DFT results

Pt6ZnMg (space group Fm-3m, no. 225), ε_biax = -2.4% in the (111) plane
functional: HISS
average DOS within approximately ±0.2 eV of the Fermi level: 0.595 states/eV per atom
energy relative to the unstrained structure: 25.70 meV per atom
direction-averaged in-plane stress σip (positive for tension): -12.36 GPa

Ag6Ir (space group I4/mmm, no. 139)
functional: HSE06
average DOS within approximately ±0.2 eV of the Fermi level: 0.414 states/eV per atom

NiYGe (space group P6_3/mmc, no. 194)
functional: GGA-PBEsol
average DOS within approximately ±0.2 eV of the Fermi level: 0.826 states/eV per atom

Ag5ZrLu4 (space group P4/mmm, no. 123), with the lattice vectors of Sc4ZrAg5
functional: r2SCAN+SOC
average DOS within approximately ±0.2 eV of the Fermi level: 0.696 states/eV per atom

W2ReS4Se2 (space group Cm), at 4 GPa
functional: vdW-DF2
average DOS within approximately ±0.2 eV of the Fermi level: 0.597 states/eV per atom

Al3NiCu2 (space group P4/mmm, no. 123)
functional: r²SCAN
average DOS within approximately ±0.2 eV of the Fermi level: 0.193 states/eV per atom

Ir7Ge (space group Fm-3m)
functional: HSE06
average DOS within approximately ±0.2 eV of the Fermi level: 0.667 states/eV per atom

Sn2Ag2Au (space group Pmma, no. 51), with the lattice vectors of AuCo2Sn2
functional: GGA-PBEsol
average DOS within approximately ±0.2 eV of the Fermi level: 0.319 states/eV per atom

V4Cr (space group R-3m), -3% uniaxial strain along [0001]
functional: r²SCAN
average DOS within approximately ±0.2 eV of the Fermi level: 1.414 states/eV per atom
energy relative to the unstrained structure: 4.563 meV per atom
σ (uniaxial, tension positive): -3.233 GPa

FeIn2S4 (space group I-4), -1.5% biaxial strain in the (110) plane
functional: vdW-DF2
average DOS within approximately ±0.2 eV of the Fermi level: 0.517 states/eV per atom
spin polarization near EF: -99.98 %
highest spin moment of any atom: 3.202 Bohr magnetons

ZrVS2Se2 (space group P-3m1, no. 164)
functional: r²SCAN
average DOS within approximately ±0.2 eV of the Fermi level: 0.299 states/eV per atom
spin polarization near EF: 78.11 %
highest spin moment of any atom: 1.379 Bohr magnetons

Pd4Pt4Fe (space group I4/mmm, no. 139), with the lattice vectors of FePt4Ni4
functional: GGA-PBEsol
average DOS within approximately ±0.2 eV of the Fermi level: 0.879 states/eV per atom
spin polarization near EF: -2.68 %
highest spin moment of any atom: 3.124 Bohr magnetons